DFT results

Crystal & Symmetry & System & Functional & Remark & Formation energy E_f [eV] \\
\hline
HfTe2 & - & neutral tellurium-on-hafnium antisite defect in a sheet, 36-atom cell, Hf-rich & PET-OMat-S (machine-learned potential) & - & 4.34 \\
SiC7 & P-42m, #111 & neutral silicon-site vacancy, under -1% of biaxial strain in the (001) plane, 32-atom cell, C-rich & MS2 & doubtful: it includes the strain energy of another functional's geometry & 8.03 \\
InAlN2 & P3m1 & neutral Al vacancy (site 2 of 2), 32-atom cell, from the pure elements & PBE & doubtful: it includes the strain energy of another functional's geometry & 8.41 \\
In2Ga3AlSb6 & P3m1, #156 & neutral aluminum-on-indium antisite defect (site 1 of 2), 36-atom cell, from the pure elements & PBE & - & -0.20 \\
Fe7Co & Im-3m, #229 & neutral iron-on-cobalt antisite defect, 32-atom cell, Fe-rich & PBEsol & doubtful: it includes the strain energy of another functional's geometry & 0.20 \\
SnSi4Ge5 & Cm & neutral Ge vacancy (site 5 of 5), 30-atom cell, from the pure elements & PBE & - & 1.90 \\
Ga2PAs & Cm, #8 & neutral phosphorus-site vacancy (site 1 of 2), 32-atom cell, from the pure elements & LDA & doubtful: it includes the strain energy of another functional's geometry & 3.54 \\
Sb2SeTe2 & - & neutral Sb-on-Se antisite in a sheet, 35-atom cell, from the pure elements & PBEsol & - & 1.06 \\